{"compound": "CaMg5Bi4", "space_group": "P-3m1", "system": "holes", "method": "r2SCAN+SOC", "remark": "The undoped crystal's own electrons and holes change the coefficient by 10 μV/K or more up to 10¹⁹ per cm³ at 300 K, up to 10²⁰ at 600 K and up to 10²⁰ at 900 K, and the second set's often at heavier doping and lower temperature too. Those values, of which some even have their sign reversed, hang on the gap, and on giving electrons and holes the same relaxation time. r2SCAN usually makes a gap too narrow. HSE06 gives these bands no gap", "Seebeck coefficient S at T = 900 K and doping concentration 1e+19 cm⁻³ [uV/K]": -56, "Seebeck coefficient S at T = 900 K and doping concentration 1e+20 cm⁻³ [uV/K]": 65}
{"compound": "CaCo2In5", "space_group": "Immm, #71", "method": "DFT (r2SCAN)", "energy above the convex hull [meV atom⁻¹]": 161, "total density of states (TDOS) at E_F [per eV per atom]": 0.29, "bare Sommerfeld coefficient [mJ/(mol K²)]": 5.36}
{"compound": "BiTeCl/phosphorene heterobilayer", "method": "r2SCAN+rVV10", "remark": "unreliable, as it has next to no gap", "interfacial dipole step ΔV [eV]": -0.02}
{"compound": "WOF3", "space_group": "P212121, #19", "method": "r2SCAN+U", "square root of the a-axis mean-square displacement of W at 298 K [Å]": 0.082, "u_rms(W) along b at 298 K [Å]": 0.074, "298 K rms displacement ⟨u_c²⟩^(1/2) of tungsten atoms [Å]": 0.076, "square root of the a-axis mean-square displacement of O at 298 K [Å]": 0.105, "u_rms(O) along b at 298 K [Å]": 0.090, "298 K rms displacement ⟨u_c²⟩^(1/2) of oxygen atoms [Å]": 0.099}
{"compound": "V8Rh", "space_group": "I4/mmm, #139", "method": "DFT (r2SCAN)", "remark": "metallic, and in good metals electrons carry most of the heat", "ratio of bulk modulus to shear modulus": 3.94, "longitudinal elastic wave velocity (v_l) [km/s]": 6.20, "transverse sound velocity [km/s]": 2.70, "average sound speed v_avg [km/s]": 3.05, "characteristic Debye temperature Θ [K]": 384, "κ_L,min [W/mK]": 1.2}
{"compound": "FeCoPd3", "space_group": "P21/m, #11", "method": "r2SCAN+SOC", "orbital moment μ_L of Fe for b-axis magnetisation [μ_B]": 0.069, "orbital moment of Fe with magnetisation in the [0.89 0 1] direction [μ_B]": 0.057, "orbital moment of Co with magnetisation in the [0.89 0 1] direction [μ_B]": 0.082}
{"compound": "Ba2AgP3", "space_group": "Fmmm", "method": "r2SCAN+rVV10", "free-carrier plasma frequency [eV]": 1.96, "root-mean-square Fermi velocity [×10⁵ m/s]": 3.64, "ρ·λ [×10⁻¹⁶ Ω m²]": 52.1, "lowest plasma frequency ω_p [eV]": 1.30, "highest plasma frequency ω_p in any direction [eV]": 2.29, "product of bulk resistivity and mean free path (ρ_0λ) along the optimal axis [×10⁻¹⁶ Ω m²]": 42.7}
{"compound": "Ba3P6O6N8", "space_group": "P-3, #147", "system": "N_O center, atomic chemical potentials pinned by the products of host decomposition", "method": "r2SCAN with HSE06 band edges", "formation energy with the Fermi level at midgap [eV]": 0.81}
{"compound": "ZrCuAuAl", "space_group": "P-6m2, #187", "method": "DFT (r2SCAN)", "magnitude of the Au quadrupole coupling constant [MHz]": 20.7, "highest nuclear quadrupole resonance frequency of gold [MHz]": 10.4}
{"compound": "Mg2Au2Bi", "space_group": "P4/mbm, #127", "system": "197Au Mössbauer effect", "method": "DFT (r2SCAN)", "Mössbauer quadrupole splitting of gold [mm/s]": -1.39, "EFG tensor eigenvalue V_zz for Au [×10²¹ V/m²]": -12.8, "asymmetry parameter η of the Au EFG tensor": 0.36}
{"compound": "Ba3Zn6Si4TeO20", "space_group": "C2/m, #12", "system": "p-type carriers", "method": "HSE06+SOC", "max. power factor/τ (T = 900 K) [×10¹⁰ W/(m K² s)]": 9.8}
{"compound": "Lu2WO6", "space_group": "P2/c, #13", "system": "Cl_O center, Wyckoff position 4g (0.35, 0.03, 0.07)", "method": "r2SCAN with HSE06 band edges", "remark": "further charges may be stable", "E_CBM - E(0/+1) [eV]": 0.77}
{"compound": "ordered Hg0.25Zn0.75Se", "space_group": "Pmn21, #31", "method": "r2SCAN+rVV10 and r2SCAN", "hole polaron effective mass [m0]": 0.72}
{"compound": "Si16As5Te56Se23 glass (at.%)", "method": "r2SCAN with HSE06's shift", "remark": "a learned potential made the glass; this method missed its lab check", "RI at 1550 nm": 3.313}
{"compound": "YMnRhGe2", "space_group": "I-4m2, #119", "method": "r2SCAN+SOC", "magnetocrystalline anisotropy energy per unit volume [MJ/m³]": 0.029, "magnetocrystalline anisotropy energy [meV per magnetic atom]": 0.016}
{"compound": "WMo2S6", "space_group": "P3m1, #156", "system": "n-type carriers", "method": "r2SCAN+SOC", "remark": "The undoped crystal's own electrons and holes change the coefficient by 10 μV/K or more up to 10¹⁸ per cm³ at 900 K, and the second set's often at heavier doping and lower temperature too. Those values hang on the gap, and on giving electrons and holes the same relaxation time. r2SCAN usually makes a gap too narrow. HSE06 gives these bands a gap of 1.45 eV", "max. power factor/τ (T = 300 K) [×10¹⁰ W/(m K² s)]": 23, "max. power factor/τ (T = 600 K) [×10¹⁰ W/(m K² s)]": 48, "max. power factor/τ (T = 900 K) [×10¹⁰ W/(m K² s)]": 66}
{"compound": "GaF3 (0001) [R-3c] with an As (0001) [R-3m] overlayer", "method": "r2SCAN+rVV10", "remark": "this method failed a lab check: work of separation", "work of separation [J m-2]": 0.21}
{"compound": "La2FeRuAs2O2", "space_group": "P-4m2, #115", "method": "DFT (r2SCAN)", "EFG tensor eigenvalue V_zz for Ru [×10²¹ V/m²]": 2.29, "magnitude of the Ru quadrupole coupling constant [MHz]": 25.4, "highest nuclear quadrupole resonance frequency of ruthenium [MHz]": 7.63}
{"compound": "O66.67Ti33.33 glass", "system": "Co_Ti center, site average", "method": "DFT (r2SCAN)", "remark": "the same calculation in HSE06 failed its lab check; a learned potential made the glass", "E(-2/-1) - E_VBM [eV]": 1.93, "E(-3/-2) - E_VBM [eV]": 3.10}
{"compound": "amorphous Si3N4", "system": "interstitial Ag", "method": "hybrid DFT (HSE06)", "remark": "this method failed its lab check in oxides; a learned potential made the glass; often metastable; the carrier often lies away from the defect", "σ of ε(+3/+2) − E_VBM over sites [eV]": 0.69}
{"compound": "GeSiON2", "space_group": "P21, #4", "method": "DFT (r2SCAN)", "square root of the a-axis mean-square displacement of O at 298 K [Å]": 0.074, "u_rms(O) along b at 298 K [Å]": 0.099, "298 K rms displacement ⟨u_c²⟩^(1/2) of oxygen atoms [Å]": 0.071, "square root of the a-axis mean-square displacement of N at 298 K [Å]": 0.079, "u_rms(N) along b at 298 K [Å]": 0.060, "298 K rms displacement ⟨u_c²⟩^(1/2) of nitrogen atoms [Å]": 0.079}
{"compound": "KBe2B3O7", "space_group": "C2/c, #15", "system": "temp. 300 K", "method": "DFT (r2SCAN)", "κ_lat (a axis) [W/mK]": 5.7, "LTC along the b-axis [W/mK]": 5.5, "lattice thermal conductivity along the c axis [W/mK]": 3.1}
{"compound": "half-Heusler TmNiBi", "method": "GW (G₀W₀@HSE06)", "remark": "4f levels left out", "calculated energy band gap [eV]": 0.5}
{"compound": "Sr2AuUS5", "space_group": "Cmc21, #36", "method": "DFT (r2SCAN)", "EFG tensor eigenvalue V_zz for Au [×10²¹ V/m²]": 30.3, "asymmetry parameter η of the Au EFG tensor": 0.83, "magnitude of the Au quadrupole coupling constant [MHz]": 401, "highest nuclear quadrupole resonance frequency of gold [MHz]": 222}
{"compound": "NbSiSb", "space_group": "P4/nmm", "method": "HSE06+SOC", "Seebeck coefficient along c at zero doping and T = 600 K [uV/K]": -9}
{"compound": "Ba6Nb2O11", "space_group": "P1", "system": "holes", "method": "r2SCAN+SOC", "remark": "The holes are so heavy that they may hop rather than move in bands, which the calculation assumes", "Seebeck coefficient S at T = 600 K and doping concentration 1e+18 cm⁻³ [uV/K]": 772, "Seebeck coefficient S at T = 600 K and doping concentration 1e+19 cm⁻³ [uV/K]": 573, "Seebeck coefficient S at T = 600 K and doping concentration 1e+20 cm⁻³ [uV/K]": 374, "Seebeck coefficient S at T = 600 K and doping concentration 1e+21 cm⁻³ [uV/K]": 168}
{"compound": "Ba6RhPdAu", "space_group": "P-31c, #163", "system": "197Au Mössbauer effect", "method": "DFT (r2SCAN)", "Mössbauer quadrupole splitting of gold [mm/s]": -0.21, "EFG tensor eigenvalue V_zz for Au [×10²¹ V/m²]": -2.01, "asymmetry parameter η of the Au EFG tensor": 0.00}
{"compound": "Hg(NO3)(OH)", "space_group": "P21/c, #14", "system": "Eu_Hg center", "method": "r2SCAN+rVV10 with HSE06 band edges", "E_CBM - E(-1/0) [eV]": 0.48}
{"compound": "Fe2Se", "space_group": "Cmcm, #63", "method": "r2SCAN+SOC", "magnetocrystalline anisotropy energy per unit volume [MJ/m³]": 0.62, "magnetocrystalline anisotropy energy [meV per magnetic atom]": 0.097}
{"compound": "BaSrCaWO6", "space_group": "P-1, #2", "system": "p-type carriers", "method": "r2SCAN+SOC", "remark": "The holes are so heavy that they may hop rather than move in bands, which the calculation assumes", "max. power factor/τ (T = 600 K) [×10¹⁰ W/(m K² s)]": 19, "max. power factor/τ (T = 900 K) [×10¹⁰ W/(m K² s)]": 21}
{"compound": "YbOsB2", "space_group": "Pnma", "method": "DFT (r2SCAN)", "EFG tensor eigenvalue V_zz for Os [×10²¹ V/m²]": 20.9, "asymmetry parameter η of the Os EFG tensor": 0.59, "magnitude of the Os quadrupole coupling constant [MHz]": 434, "highest nuclear quadrupole resonance frequency of osmium [MHz]": 229, "EFG tensor eigenvalue V_zz for B [×10²¹ V/m²]": -0.43}
{"compound": "Sr2RhAuIn4", "space_group": "Amm2", "method": "DFT (r2SCAN)", "asymmetry parameter η of the Rh EFG tensor": 0.29, "EFG tensor eigenvalue V_zz for Au [×10²¹ V/m²]": 12.5, "asymmetry parameter η of the Au EFG tensor": 0.58, "magnitude of the Au quadrupole coupling constant [MHz]": 165, "highest nuclear quadrupole resonance frequency of gold [MHz]": 86.9}